HSE06+D3 predicts that a sheet of AuInTe2 (Pccm) (N = 2 layers) has a calculated band gap of 1.9 eV.